Computed values

* tetragonal Co2BaGe2 (I4/mmm): r2SCAN K0 58 GPa
* orthorhombic AlBa3P3 (Cmce): r²SCAN+rVV10 shear modulus of elasticity 20.8 GPa, Young's modulus (Y) 54.0 GPa, Poisson's ratio 0.30, theoretical density 4.17 g/cm3, inverse volume compressibility 45.0 GPa, universal anisotropic index 0.47
* trigonal Ti6O2N (P-31m): r2SCAN shear modulus of elasticity 102 GPa, Young's modulus (Y) 263 GPa, Poisson's ratio 0.28, theoretical density 5.08 g/cm3, inverse volume compressibility 204 GPa, universal anisotropic index 0.33
* tetragonal Ca19Sr (P4/mmm): r2SCAN elastic constant C11 22.0 GPa, elastic constant C12 15.2 GPa, elastic constant C13 15.1 GPa, elastic constant C33 22.4 GPa, elastic constant C44 16.4 GPa, elastic constant C66 16.4 GPa
* tetragonal CaAs2F12 (P-4m2): r²SCAN+rVV10 theoretical density 3.33 g/cm3
* monoclinic RhCoLa2O6 (C2/m): r²SCAN+U net magnetization 0.40 Bohr magnetons per atom
* triclinic NbPCl10 (P-1): r²SCAN+rVV10 Nb 4d electron count per atom (filled states) 3.4, P 3p electron count per atom (filled states) 2.5, Cl 3p electron count per atom (filled states) 5.2, centre of gravity of the occupied Cl 3p states with respect to the top of the valence band -2.19 eV
* tetragonal Au3ZrMg2 (P4/mmm): r2SCAN minimum magnesium–gold bond distance d_min 2.83 Å, minimum zirconium–gold bond distance d_min 2.96 Å
* orthorhombic Pt5YGe2 (Immm): r2SCAN (remark: metallic, and in good metals electrons carry most of the heat) bulk/shear modulus ratio 3.30, longitudinal speed of sound 4.11 km/s, vt 1.91 km/s, mean sound velocity vm 2.15 km/s, Debye temperature TD 248 K, theoretical minimum κL 0.66 W m-1 K-1
* cubic RbFr2AsF6 (Fm-3m): r2SCAN Rb 4p electron count per atom (filled states) 6.0, centre of gravity of the occupied Rb 4p states with respect to the top of the valence band -9.37 eV, As 4s electron count per atom (filled states) 1.8, centre of gravity of the occupied As 4s states with respect to the top of the valence band -7.24 eV, As 4p electron count per atom (filled states) 1.2, centre of gravity of the occupied As 4p states with respect to the top of the valence band -5.34 eV
* tetragonal ScPtBiO6 (P42nm): r2SCAN Bader volume averaged over Bi sites 13.1 Å3, Bader volume averaged over Pt sites 12.4 Å3, Bader volume averaged over Sc sites 8.3 Å3, Bader volume averaged over O sites 12.7 Å3
* monoclinic BiY2O5 (P21/c): r2SCAN N(EF) 0.063 per eV per atom
* monoclinic ZnN3H8Br (P21/c): r²SCAN+rVV10 ΔEf -0.53 eV per atom
* K2Mg2Si2O7 (P-31m): r2SCAN unsigned quadrupole coupling constant (QCC) of Mg 0.391 MHz, highest Mg NQR frequency 0.117 MHz, principal component of the electric field gradient at the silicon site 4.42 ×10²¹ V/m², EFG asymmetry (Si) 0.00
* Pt6CuSn (Fm-3m): r2SCAN K0 232 GPa
* SrCuCrTe3 (Cmcm): r²SCAN+rVV10 mean atomic volume 25.8 A^3/atom